DFT results

An O atom (bonded to 3 In and 1 Zn; 3.71 Å from the defect) at interstitial H (charge +1; as a hydroxyl; nearest metals In at 2.6 Å, Zn at 2.6 Å, In at 2.7 Å, In at 3.1 Å and In at 3.2 Å) in a-In-Zn-O (cation ratio In:Zn = 2:1) was studied in DFT (r2SCAN) (remark: such values missed their lab check; a learned potential made the glass; includes a lasting rearrangement of the glass), where its ¹⁷O quadrupole coupling constant (C_Q) equals -3.31 MHz and its quadrupolar asymmetry equals 0.42. Within r²SCAN+rVV10, the etch step (*O)3SiF + CF2(g) → (*O)2SiF-CF2-*O (CF2 inserting into the Si-O back bond) on α-cristobalite SiO2(101) surface with 4.9 single silanols/nm² (1.63 nm² cell) (remark: so low a frequency is only rough) is found to have a lower-bound value of the transition structure's imaginary frequency of 162 cm⁻¹. Within r²SCAN+rVV10, Ca and Hf co-doped wurtzite AlN (16.7% and 16.7% of cation sites, respectively) ((0001) film at -2% biaxial strain, one quasi-random Al32Ca8Hf8N48 cell) is found to have an effective number of nearest neighbors of N of 3.5 and a mean bond distance of N to its bonded neighbours of 1.931 Å. Within RPBE, Al1 Ru1 in #221 (in compression along [111], other stresses relaxed) (remark: past the first instability in r2SCAN) is found to have a true stress in compression at 12% strain of 64.6 GPa, a true stress in compression at 14% strain of 82.3 GPa, a true stress in compression at 16% strain of 102.3 GPa, a true stress in compression at 18% strain of 124.5 GPa, a true stress in compression at 20% strain of 149.7 GPa and a true stress in compression at 22% strain of 179.1 GPa. Within ωB97M-V//ωB97X-D3(BJ), the gas-phase dissociative ionization e⁻ + SnMe(NMe2)2 → Sn(NMe2)2⁺ + CH3 + 2 e⁻ (remark: not checked against measurements) is found to have a thermochemical threshold at 0 K of 8.07 eV. tetragonal P42/nmc HfO2 with Gd substituting 6.25% of the cation sites and charge-compensating vacancies on 1.56% of the O sites (clamped to the polar phase's (111) plane at +2% biaxial strain, in its own lowest orientation, one quasi-random Hf30Gd2O63 cell) was studied in r²SCAN+rVV10 (remark: not checked against measurements; the tetragonal cell is distorted, and is tetragonal only on average), where its ⟨ε∞⟩ equals 4.66. Within ωB97X-D3(BJ), gaseous SiHCl(OSiH3)2 is found to have a dipole moment of 0.75 D. Within PBEsol (partly with r²SCAN force constants) + T-matrix and Boltzmann transport, B at a substitutional site (B_C) in C in #227 (neutral, 1 unpaired electron, 1e20 defects/cm³) (remark: the same calculation in r2SCAN missed its lab check; leaves out scattering by the defect's spin or reorientation; the change in the bonds probably reaches beyond the atoms calculated; rough, as its electronic state depends on the k-points; the force constants are rough; sensitive to a small gap between the defect's levels) is found to have an average inverse relaxation time for phonon-defect scattering at 4 THz of 0.23 ns⁻¹, an average inverse relaxation time for phonon-defect scattering at 6 THz of 1.0 ns⁻¹, an average inverse relaxation time for phonon-defect scattering at 8 THz of 2.9 ns⁻¹, an average inverse relaxation time for phonon-defect scattering at 12 THz of 14 ns⁻¹, an average inverse relaxation time for phonon-defect scattering at 16 THz of 73 ns⁻¹ and an average inverse relaxation time for phonon-defect scattering at 24 THz of 44 ns⁻¹. Within transition-state theory on optB88-vdW//r²SCAN+rVV10 (no better than guessing on published processes), the initial uptake of MoO2Cl2 after the inhibitor (dimethylamino)trimethylsilane (100 Pa; a full layer wherever it stays) on clean Pt(111) compared with amorphous HfO2 with an OH density of 6.7 nm⁻² (precursor at 10 Pa) (remark: r2SCAN+rVV10 missed its lab check on sticking probabilities; first steps on ideal surfaces, not a film's selectivity; one patch of a glass that a learned potential made; the limits are for a further step that takes 1 s or no time; this approach missed its lab check on selectivity; uptake on Pt(111) may be too high) is found to have a lower estimate of log10 of the relative uptake rate, Pt(111) vs. HfO2, at T = 250 °C of -7.6 and a maximum log10 ratio of uptake rates, Pt(111) over HfO2, at 250 °C (upper bound) of 2.3. Within PBEsol on r²SCAN+rVV10 geometries, a perovskite BaTiO3 supercell of 8 formula units with 1 O replaced by N and another 1 by F (lowest arrangement found, stress-free, space group Cm, pseudocubic axes a ≤ b ≤ c) (remark: this method missed its lab check) is found to have an optical relative permittivity parallel to a of 6.13, an electronic dielectric constant ε∞ along b of 6.13 and a high-frequency dielectric constant along c of 5.72. Pt(MeCp)Me3 adsorbed on fluorinated α-Al2O3(0001), with 15.3 bridging F per nm² (coverage 0.73 per nm², intact) was studied in HSE06-D3//r²SCAN+rVV10 (remark: not checked against measurements), where its Ead (negative values indicate attraction to the surface) equals -0.62 eV. Within DFT (r2SCAN), monoclinic β-Ga2O3 (C2/m) with 8.33% of the Ga atoms replaced by Nb (3.2×10²¹ cm⁻³) (periodic array of neutral dopants, site beside 6 O, at the undoped r2SCAN lattice, site symmetry m, no spin-orbit coupling) (remark: not checked against measurements; dopant states pin the Fermi level, so the carrier count is an estimate) is found to have an εF − εc of 0.781 eV. near-interface V_O, SiO2 on Si-strained Si0.75Ge0.25(001) (4.5 Å into the amorphous SiO2 from interface 2, at a site bonded to 2 Si) was studied in DFT (r2SCAN) (remark: one site in one model; one charge is only metastable; the same calculation in HSE06 missed its lab check), where its Et − Ev (+1/0), Si0.75Ge0.25 equals -2.29 eV. Within rev-vdW-DF2//r²SCAN+rVV10, the reaction SbCl3(g) → SbCl2* + Cl* (dissociative adsorption; the two halves go to the two atoms of one dimer) at whichever two nearby dimer atoms give the lowest path (bare Si and bare Si) on clean Si(001)-2×1 (2.36 nm² cell) (remark: not checked against measurements) is found to have an energy of adsorption before reaction, with negative values for bound states of -0.75 eV and a reaction energy from separated reactants to product of -2.94 eV. Within r²SCAN+rVV10, a free-standing (001) film of 6 cation layers cut from anatase (I41/amd) TiO2 (2×2 cell, with 1 H2O taken up on each face per 57 Å² cell) (remark: not checked against measurements) is found to have an average metal–oxygen bond distance for surface O bonded to 2 cations of 1.90 Å, an average net atomic charge (Bader) of surface oxygen with 2 cation neighbors of -1.09 e, an average metal–oxygen bond distance for surface O bonded to 3 cations of 1.95 Å, an average net atomic charge (Bader) of surface oxygen with 3 cation neighbors of -1.20 e, a mean metal–ligand bond length of surface OH species attached to 1 metal centre of 1.81 Å and an average q_Bader of surface OH bound to 1 cation of -0.54 e. Within HSE06 on r²SCAN geometries, an O atom (bonded to 2 In and 1 Ga at 1.86 to 2.13 Å) in amorphous In-Ga-Zn oxide (In:Ga:Zn = 1:1:2) (defect-free, quenched sample 2) (remark: such values missed their lab check; a learned potential made the glass) is found to have a ¹⁷O quadrupole coupling constant (C_Q) of 5.89 MHz.